DFT results

rev-vdW-DF2 run on the reaction Rh(MeCp)(chd)* → Rh(MeCp)* + chd* on Rh(111) precovered with 5.7 NH per nm², 1.57 nm² cell, chd: 1,3-cyclohexadiene (remark: DFT didn't follow the whole path) finished: Rh-C distance in the transition state (breaking bond) = 2.12 Å, magnitude of the transition state's imaginary frequency (rigid slab) = 156 cm-1, net Bader charge on the adsorbate in the transition state = -0.07 e, zero-point correction to the forward barrier = -0.09 eV